r2SCAN predicts that TiMoCN in P-6 has a mean atomic volume of 11 Å³ per atom.